monoclinic Na2InGaGe4 (Cc, monoclinic), temperature: 600, bands: hse06, doping: 19
functional: Boltzmann transport with scattering in proportion to the density of states (r2SCAN's bands fitted to HSE06's, with spin-orbit coupling)
n-type Seebeck coefficient S (10¹⁹ cm⁻³, 600 K, DOS-proportional scattering): -303 μV K⁻¹
thermopower at 600 K for 10¹⁹ cm⁻³ hole doping with a scattering rate proportional to the density of states: 308 μV K⁻¹

cubic La4Si3 (I-43d, cubic), temperature: 600, bands: hse06, doping: 19
functional: Boltzmann transport with scattering in proportion to the density of states (r2SCAN's bands fitted to HSE06's, with spin-orbit coupling)
n-type Seebeck coefficient S (10¹⁹ cm⁻³, 600 K, DOS-proportional scattering): 40 μV K⁻¹
thermopower at 600 K for 10¹⁹ cm⁻³ hole doping with a scattering rate proportional to the density of states: 32 μV K⁻¹

ZnSb2 (P41212), temperature: 600, bands: hse06, doping: 19
functional: Boltzmann transport with scattering in proportion to the density of states (r2SCAN's bands fitted to HSE06's, with spin-orbit coupling)
n-type Seebeck coefficient S (10¹⁹ cm⁻³, 600 K, DOS-proportional scattering): -374 μV K⁻¹
thermopower at 600 K for 10¹⁹ cm⁻³ hole doping with a scattering rate proportional to the density of states: 281 μV K⁻¹

tetragonal Ba4PdAs2 (I-42d, tetragonal), temperature: 600, bands: hse06, doping: 19
functional: Boltzmann transport with scattering in proportion to the density of states (r2SCAN's bands fitted to HSE06's, with spin-orbit coupling)
n-type Seebeck coefficient S (10¹⁹ cm⁻³, 600 K, DOS-proportional scattering): -343 μV K⁻¹
thermopower at 600 K for 10¹⁹ cm⁻³ hole doping with a scattering rate proportional to the density of states: 267 μV K⁻¹

orthorhombic RbCu2VTe4 (Ama2, orthorhombic), temperature: 600, bands: hse06, doping: 19
functional: Boltzmann transport with scattering in proportion to the density of states (r2SCAN's bands fitted to HSE06's, with spin-orbit coupling)
n-type Seebeck coefficient S (10¹⁹ cm⁻³, 600 K, DOS-proportional scattering): -409 μV K⁻¹
thermopower at 600 K for 10¹⁹ cm⁻³ hole doping with a scattering rate proportional to the density of states: 342 μV K⁻¹

cubic CdTe2 (Pa-3, cubic), temperature: 600, bands: hse06, doping: 19
functional: Boltzmann transport with scattering in proportion to the density of states (r2SCAN's bands fitted to HSE06's, with spin-orbit coupling)
n-type Seebeck coefficient S (10¹⁹ cm⁻³, 600 K, DOS-proportional scattering): -362 μV K⁻¹
thermopower at 600 K for 10¹⁹ cm⁻³ hole doping with a scattering rate proportional to the density of states: 333 μV K⁻¹

NaInBiSb3 (Pnma), temperature: 600, bands: hse06, doping: 19
functional: Boltzmann transport with scattering in proportion to the density of states (r2SCAN's bands fitted to HSE06's, with spin-orbit coupling)
n-type Seebeck coefficient S (10¹⁹ cm⁻³, 600 K, DOS-proportional scattering): -212 μV K⁻¹
thermopower at 600 K for 10¹⁹ cm⁻³ hole doping with a scattering rate proportional to the density of states: 257 μV K⁻¹

orthorhombic CuAuWTe4 (I222, orthorhombic), temperature: 600, bands: hse06, doping: 19
functional: Boltzmann transport with scattering in proportion to the density of states (r2SCAN's bands fitted to HSE06's, with spin-orbit coupling)
n-type Seebeck coefficient S (10¹⁹ cm⁻³, 600 K, DOS-proportional scattering): -435 μV K⁻¹
thermopower at 600 K for 10¹⁹ cm⁻³ hole doping with a scattering rate proportional to the density of states: 366 μV K⁻¹

rhombohedral KTl6In7S14 (R-3, rhombohedral), temperature: 600, bands: hse06, doping: 19
functional: Boltzmann transport with scattering in proportion to the density of states (r2SCAN's bands fitted to HSE06's, with spin-orbit coupling)
n-type Seebeck coefficient S (10¹⁹ cm⁻³, 600 K, DOS-proportional scattering): -299 μV K⁻¹
thermopower at 600 K for 10¹⁹ cm⁻³ hole doping with a scattering rate proportional to the density of states: 326 μV K⁻¹

SrNiO3 (R32), temperature: 600, bands: hse06, doping: 19
functional: Boltzmann transport with scattering in proportion to the density of states (r2SCAN's bands fitted to HSE06's, with spin-orbit coupling)
n-type Seebeck coefficient S (10¹⁹ cm⁻³, 600 K, DOS-proportional scattering): -511 μV K⁻¹
thermopower at 600 K for 10¹⁹ cm⁻³ hole doping with a scattering rate proportional to the density of states: 572 μV K⁻¹

orthorhombic InSbTe (Pnma, orthorhombic), temperature: 600, doping: 19
functional: scattering in proportion to the density of states in r2SCAN with spin-orbit coupling
n-type Seebeck coefficient S (10¹⁹ cm⁻³, 600 K, DOS-proportional scattering): -213 μV K⁻¹
thermopower at 600 K for 10¹⁹ cm⁻³ hole doping with a scattering rate proportional to the density of states: 362 μV K⁻¹

tetragonal KPb4LaSe6 (I41/amd, tetragonal), temperature: 600, bands: hse06, doping: 19
functional: Boltzmann transport with scattering in proportion to the density of states (r2SCAN's bands fitted to HSE06's, with spin-orbit coupling)
n-type Seebeck coefficient S (10¹⁹ cm⁻³, 600 K, DOS-proportional scattering): -263 μV K⁻¹
thermopower at 600 K for 10¹⁹ cm⁻³ hole doping with a scattering rate proportional to the density of states: 304 μV K⁻¹

orthorhombic PdBr2 (Pnnm, orthorhombic), temperature: 600, bands: hse06, doping: 19
functional: Boltzmann transport with scattering in proportion to the density of states (r2SCAN's bands fitted to HSE06's, with spin-orbit coupling)
n-type Seebeck coefficient S (10¹⁹ cm⁻³, 600 K, DOS-proportional scattering): -623 μV K⁻¹
thermopower at 600 K for 10¹⁹ cm⁻³ hole doping with a scattering rate proportional to the density of states: 427 μV K⁻¹

orthorhombic TlNbS3 (Pnma, orthorhombic), temperature: 600, bands: hse06, doping: 19
functional: Boltzmann transport with scattering in proportion to the density of states (r2SCAN's bands fitted to HSE06's, with spin-orbit coupling)
n-type Seebeck coefficient S (10¹⁹ cm⁻³, 600 K, DOS-proportional scattering): -400 μV K⁻¹
thermopower at 600 K for 10¹⁹ cm⁻³ hole doping with a scattering rate proportional to the density of states: 388 μV K⁻¹

AgAlSi2As4 (I-4), temperature: 600, bands: hse06, doping: 19
functional: Boltzmann transport with scattering in proportion to the density of states (r2SCAN's bands fitted to HSE06's, with spin-orbit coupling)
n-type Seebeck coefficient S (10¹⁹ cm⁻³, 600 K, DOS-proportional scattering): -206 μV K⁻¹
thermopower at 600 K for 10¹⁹ cm⁻³ hole doping with a scattering rate proportional to the density of states: 323 μV K⁻¹

cubic BiRhTe (P213, cubic), temperature: 600, bands: hse06, doping: 19
functional: Boltzmann transport with scattering in proportion to the density of states (r2SCAN's bands fitted to HSE06's, with spin-orbit coupling)
n-type Seebeck coefficient S (10¹⁹ cm⁻³, 600 K, DOS-proportional scattering): 40 μV K⁻¹
thermopower at 600 K for 10¹⁹ cm⁻³ hole doping with a scattering rate proportional to the density of states: 242 μV K⁻¹

rhombohedral CdAlSbSe (R3m, rhombohedral), temperature: 600, bands: hse06, doping: 19
functional: Boltzmann transport with scattering in proportion to the density of states (r2SCAN's bands fitted to HSE06's, with spin-orbit coupling)
n-type Seebeck coefficient S (10¹⁹ cm⁻³, 600 K, DOS-proportional scattering): -102 μV K⁻¹
thermopower at 600 K for 10¹⁹ cm⁻³ hole doping with a scattering rate proportional to the density of states: 199 μV K⁻¹

triclinic Na2ZnPbSn4 (P1, triclinic), temperature: 600, bands: hse06, doping: 19
functional: Boltzmann transport with scattering in proportion to the density of states (r2SCAN's bands fitted to HSE06's, with spin-orbit coupling)
n-type Seebeck coefficient S (10¹⁹ cm⁻³, 600 K, DOS-proportional scattering): -215 μV K⁻¹
thermopower at 600 K for 10¹⁹ cm⁻³ hole doping with a scattering rate proportional to the density of states: 250 μV K⁻¹